Relaxed structures from a DFT study of the aqueous oxidation of the Si-P bond of SiH2(OH)-PH2 (a cluster model of phosphorus-doped silicon) by peracetic acid with HF; 3 further explicit waters, its parts already together, multistep oxidation

They can include metastable forms and fragments. Learned potentials proposed many of the starting structures.

The reactants' complex (2 C, 1 F, 16 H, 7 O, 1 P and 1 Si atoms, singlet), relaxed in B3LYP-D4 in a continuum of water:
28
pbc="F F F"
O 2.024 0.933 -0.309
Si 1.973 1.001 -1.969
P 0.939 -0.745 -2.959
O -1.86 -0.76 2.283
O -2.198 0.284 1.364
C -2.217 -0.121 0.077
C -2.538 1.027 -0.83
O -1.984 -1.26 -0.276
F 0.43 0.072 2.946
O 1.825 -1.09 1.339
O 0.408 2.202 1.327
O 0.231 -2.835 0.329
H 1.38 1.488 0.233
H 1.277 2.245 -2.379
H 3.374 1.014 -2.455
H 1.62 -1.731 -2.195
H -0.206 -0.701 -2.123
H -0.943 -0.447 2.594
H -3.258 0.691 -1.589
H -2.927 1.892 -0.281
H -1.604 1.31 -1.344
H 1.985 -0.385 0.634
H 1.242 -0.608 2.079
H 1.222 -1.805 0.915
H 0.355 1.476 1.996
H -0.493 2.286 0.98
H 0.539 -3.102 -0.552
H -0.596 -2.331 0.165

The products' complex (2 C, 1 F, 16 H, 7 O, 1 P and 1 Si atoms, singlet), relaxed in B3LYP-D4 in a continuum of water:
28
pbc="F F F"
O -2.305 -1.263 2.112
Si -2.813 -2.214 0.905
P -1.34 2.151 0.647
O -0.074 1.99 1.468
O 0.824 1.585 -1.539
C 1.959 1.485 -1.071
C 3.163 1.104 -1.879
O 2.204 1.679 0.212
F -2.859 -1.367 -0.498
O 0.225 -0.649 2.306
O 1.249 -1.873 0.079
O -0.379 -0.933 -1.933
H -1.321 -1.038 2.208
H -4.205 -2.615 1.167
H -1.897 -3.338 0.628
H -2.467 2.39 1.449
H -1.303 3.225 -0.256
H 1.336 1.844 0.704
H 3.372 0.037 -1.691
H 4.045 1.678 -1.561
H 2.968 1.247 -2.948
H -1.676 1.03 -0.124
H 0.635 -1.092 1.521
H 0.203 0.306 2.073
H 1.16 -2.836 0.134
H 0.655 -1.601 -0.665
H -0.081 -0.002 -1.889
H -1.277 -0.93 -1.56

An intermediate (2 C, 1 F, 16 H, 7 O, 1 P and 1 Si atoms, singlet), relaxed in B3LYP-D4 in a continuum of water:
28
pbc="F F F"
O -1.102 -2.775 2.111
Si 0.155 -3.568 1.435
P 2.005 -2.208 1.405
O 1.832 -0.892 0.648
O -0.083 3.093 0.084
C 0.115 3.15 -1.214
C 0.128 4.547 -1.765
O 0.276 2.153 -1.92
F -1.484 -1.527 -1.789
O -2.262 -0.879 0.66
O 0.638 -0.499 -1.705
O -0.186 0.848 1.305
H -1.582 -2.071 1.587
H 0.523 -4.72 2.284
H -0.072 -3.949 0.022
H 3.073 -2.984 0.901
H 2.395 -1.996 2.745
H 0.571 0.242 1.121
H 0.304 4.536 -2.847
H -0.835 5.035 -1.545
H 0.913 5.131 -1.261
H -0.499 -1.06 -1.75
H -3.212 -0.715 0.76
H -2.113 -1.119 -0.288
H 1.094 -0.715 -0.845
H 0.5 0.484 -1.697
H -0.985 0.317 1.085
H -0.105 2.14 0.474

An intermediate (2 C, 1 F, 16 H, 7 O, 1 P and 1 Si atoms, singlet), relaxed in B3LYP-D4 in a continuum of water:
28
pbc="F F F"
O 1.157 -0.634 -1.549
Si 1.069 -1.733 -0.292
P -1.367 -2.175 -0.991
O -2.556 -1.129 -0.664
O 0.164 1.703 0.719
C -0.05 1.349 1.878
C -1.425 1.17 2.449
O 0.929 1.057 2.715
F 2.675 -1.516 0.235
O -0.559 0.566 -3.348
O -1.898 1.336 -1.08
O 3.293 0.835 1.596
H 2.011 -0.178 -1.624
H 1.19 -3.169 -0.627
H 0.434 -1.347 0.981
H -1.803 -3.314 -0.281
H -1.631 -2.636 -2.306
H -1.174 1.544 -0.444
H -2.143 1.817 1.928
H -1.437 1.36 3.53
H -1.719 0.12 2.281
H 3.195 0.011 1.075
H -0.043 1.214 -3.851
H 0.097 0.1 -2.779
H -1.445 1.216 -1.95
H -2.293 -0.15 -0.795
H 3.5 1.522 0.943
H 1.83 1.062 2.25

An intermediate (2 C, 1 F, 16 H, 7 O, 1 P and 1 Si atoms, singlet), relaxed in B3LYP-D4 in a continuum of water:
28
pbc="F F F"
O -1.352 2.576 0.432
Si -0.95 0.804 0.314
P -2.935 0.135 1.2
O -0.495 -1.029 -0.152
O -0.104 -1.811 0.987
C -0.722 -3.011 1.041
C -0.309 -3.754 2.277
O -1.51 -3.4 0.205
F -0.233 4.111 -0.967
O 1.479 2.827 -2.6
O 1.448 -1.277 -1.717
O 2.766 0.806 -1.44
H -0.748 3.419 -0.312
H -0.854 0.938 -1.16
H 0.259 0.873 1.17
H -2.983 1.096 2.244
H -2.443 -0.913 2.019
H 2.088 3.499 -2.944
H 0.575 -3.31 2.751
H -0.118 -4.804 2.014
H -1.152 -3.724 2.986
H -1.468 2.938 1.325
H 1.13 -1.335 -2.635
H 0.862 3.317 -2.007
H 2.017 -0.375 -1.613
H 0.609 -1.191 -1.089
H 2.857 1.001 -0.493
H 2.286 1.591 -1.836

An intermediate (2 C, 1 F, 16 H, 7 O, 1 P and 1 Si atoms, singlet), relaxed in B3LYP-D4 in a continuum of water:
28
pbc="F F F"
O 0.288 0.903 -2.735
Si -0.427 1.65 -1.47
P -2.143 0.282 -0.775
O -2.359 -0.97 -1.724
O 2.701 -1.001 -0.131
C 1.909 -0.73 0.881
C 2.621 -0.479 2.18
O 0.683 -0.657 0.763
F 1.587 -1.242 -2.321
O -1.881 2.407 0.743
O -0.596 0.945 2.634
O -0.517 -2.683 -1.969
H 0.824 0.063 -2.589
H -1.093 2.86 -1.986
H 0.488 1.896 -0.346
H -3.371 0.945 -0.848
H -2.025 -0.176 0.541
H -1.587 -1.666 -1.798
H 2.828 0.603 2.245
H 1.979 -0.756 3.026
H 3.577 -1.016 2.222
H 2.193 -1.105 -1.026
H -2.794 2.622 0.984
H -1.489 1.952 1.533
H -0.159 0.304 2.024
H -1.178 0.407 3.191
H 0.337 -2.177 -2.102
H -0.399 -3.183 -1.147

The reactants' complex (2 C, 1 F, 16 H, 7 O, 1 P and 1 Si atoms, singlet), relaxed in B3LYP-D4 in a continuum of water:
28
pbc="F F F"
O 1.938 -1.237 -1.113
Si 1.735 -2.573 -0.157
P -0.269 -3.51 -0.642
O -0.542 -0.006 0.745
O -1.315 0.888 1.552
C -0.557 1.844 2.123
C -1.386 2.711 3.021
O 0.638 1.956 1.933
F 0.905 2.074 -2.547
O -2.14 -0.425 -1.355
O 0.157 -0.188 -2.867
O 2.272 1.233 -0.247
H 2.101 -0.334 -0.7
H 1.882 -2.189 1.268
H 2.768 -3.582 -0.504
H -1.005 -2.798 0.34
H -0.031 -4.648 0.179
H -1.179 -0.16 -0.012
H -1.188 3.763 2.769
H -2.457 2.491 2.935
H -1.056 2.539 4.058
H 0.557 1.111 -2.707
H -2.58 -1.291 -1.353
H -2.845 0.226 -1.5
H -0.715 -0.29 -2.416
H 0.791 -0.694 -2.298
H 1.853 1.679 -1.011
H 1.666 1.408 0.505
